Computed values

Compound; Symmetry; Theory; Shear modulus [GPa]; Young's modulus [GPa]
Zr5Co; Cmcm, orthorhombic; r2SCAN; 40; 106
CaAgF3; R3c, rhombohedral; r2SCAN; 17; 46